1T-SnSe2 (P-3m1), -2.25% uniaxial strain along [1-100], other dimensions held
functional: DFT-LDA
energy relative to the unstrained structure: 4.777 meV per atom
stress along the uniaxial loading direction (positive for tension): -2.661 GPa

Li2HOCl (Pnma), +1.2% biaxial strain in the (001) plane
functional: PET-OMAD-S (machine-learned potential)
energy relative to the unstrained structure: 0.505 meV per atom
⟨σ∥⟩ (tension positive): 0.414 GPa

ordered ZnS0.6Se0.4 (R3m), +1.5% isotropic strain within the (10-10) plane
functional: DFT (PBE)
energy relative to the unstrained structure: 3.882 meV per atom
⟨σ∥⟩ (tension positive): 1.790 GPa

CdPb5O6, sheet, +1% uniaxial strain in its plane, at right angles to a shortest lattice vector
functional: DFT (PBEsol)
energy relative to the unstrained structure: 0.086 meV per atom
uniaxial stress (tension positive): 0.083 N/m

Si5C3Ge2 (Cm), uniaxial strain ε = +2.4% along [001]
functional: DFT (PBEsol)
remark: doubtful
energy relative to the unstrained structure: 4.257 meV per atom

ordered Hf0.6Zr0.4C (R-3m), [0001]–[1-100] shear strain: +3.6%
functional: PET-OMat-S (machine-learned potential)
energy relative to the unstrained structure: 9.081 meV per atom
shear stress: 6.425 GPa

Cs2AgInCl6 double perovskite, +3% isotropic strain within the (001) plane
functional: PET-OMAD-S (machine-learned potential)
energy relative to the unstrained structure: 6.584 meV per atom
⟨σ∥⟩ (tension positive): 1.101 GPa

ordered In0.5Ga0.5Sb0.75P0.25 (R3m), -1% isotropic strain within the (0001) plane
functional: PBE+D3
energy relative to the unstrained structure: 1.845 meV per atom
⟨σ∥⟩ (tension positive): -0.927 GPa

β-Si3N4, +2.4% strain along the [1-100] axis, no transverse cell relaxation
functional: PET-OMat-S (machine-learned potential)
energy relative to the unstrained structure: 7.384 meV per atom
stress along the uniaxial loading direction (positive for tension): 9.270 GPa

SnSi3C4 (P-43m), -1.2% uniaxial strain along [111]
functional: GFN1-xTB (tight binding)
energy relative to the unstrained structure: 1.888 meV per atom
stress along the uniaxial loading direction (positive for tension): -4.341 GPa

CuAlCl4 (P2/m), uniaxial strain ε = +2.4% along [100]
functional: HSE06 hybrid DFT
remark: doubtful: it includes the strain energy of another functional's geometry
energy relative to the unstrained structure: -4.005 meV per atom

Pd2Si (P-62m), -3% biaxial strain in the (0001) plane, other dimensions held
functional: MACE-MPA-0 (machine-learned potential)
energy relative to the unstrained structure: 33.70 meV per atom
⟨σ∥⟩ (tension positive): -13.54 GPa

Pt3PdSi4 (Pm), +1.5% strain along the [100] axis, no transverse cell relaxation
functional: PET-OMAD-S (machine-learned potential)
energy relative to the unstrained structure: 2.493 meV per atom
stress along the uniaxial loading direction (positive for tension): 3.533 GPa

Mn3Cd3O8 (C2/m), uniaxial strain ε = -0.75% along [010]
functional: MACE-MPA-0 (machine-learned potential)
energy relative to the unstrained structure: 0.238 meV per atom
stress along the uniaxial loading direction (positive for tension): -0.802 GPa

ordered Ba0.5Sr0.5HfO3 (P4/mmm), [110]–[001] shear strain: +3.6%
functional: PET-OMat-S (machine-learned potential)
energy relative to the unstrained structure: 4.942 meV per atom
shear stress: 3.037 GPa

Pb6PAs3 (R-3m), +1% biaxial strain in the (0001) plane
functional: DFT (PBEsol)
energy relative to the unstrained structure: 0.676 meV per atom
⟨σ∥⟩ (tension positive): 0.388 GPa

NbAs (I41md), +2% isotropic strain within the (110) plane
functional: DFT-LDA
energy relative to the unstrained structure: 16.71 meV per atom
⟨σ∥⟩ (tension positive): 7.522 GPa

ordered CdS0.75Se0.25 (Pmm2), -0.8% isotropic strain within the (001) plane
functional: DFT (PBE)
energy relative to the unstrained structure: 0.501 meV per atom
⟨σ∥⟩ (tension positive): -0.377 GPa

ordered Sn1.5Ge0.5SiN4 (Pm), +1.5% biaxial strain parallel to (100), zero out-of-plane strain
functional: DFT (PBEsol)
energy relative to the unstrained structure: 5.862 meV per atom
⟨σ∥⟩ (tension positive): 4.776 GPa

MgNiFe4O8 (R3m), -0.8% isotropic strain within the (0001) plane
functional: MACE-MPA-0 (machine-learned potential)
remark: not the ground state
energy relative to the unstrained structure: 1.360 meV per atom
⟨σ∥⟩ (tension positive): -2.433 GPa

GeSi2 (P-3m1), +2% isotropic strain within the (0001) plane
functional: Tersoff (force field)
energy relative to the unstrained structure: 10.34 meV per atom
⟨σ∥⟩ (tension positive): 3.861 GPa

ordered SrHf0.5Ti0.5O3 (Pmm2), [010]–[100] shear strain: +4.5%
functional: DFT (PBEsol)
energy relative to the unstrained structure: 7.701 meV per atom
shear stress: 4.249 GPa

Mo2Se3Te (Pmm2), -2.25% biaxial strain in the (010) plane
functional: MACE-MPA-0+D3(BJ) (machine-learned potential)
energy relative to the unstrained structure: 12.46 meV per atom
⟨σ∥⟩ (tension positive): -4.306 GPa

HfZr2NbO8 (Pmm2), uniaxial strain ε = +1.6% along [001]
functional: MACE-MPA-0 (machine-learned potential)
energy relative to the unstrained structure: 2.483 meV per atom
stress along the uniaxial loading direction (positive for tension): 4.216 GPa